Ta₄N₃ [I4/mmm, #139], V_N–H complex, lowest-energy N site, H coordinated to 6 Ta; RPBE on rescaled r2SCAN geometries (remark: not checked against measurements; a site further from the vacancy may bind it more); binding energy of interstitial H to the vacancy (positive if they attract, without zero-point energy) -0.05 eV; binding energy of interstitial H to the vacancy (positive if they attract, with zero-point energy from r2SCAN) -0.10 eV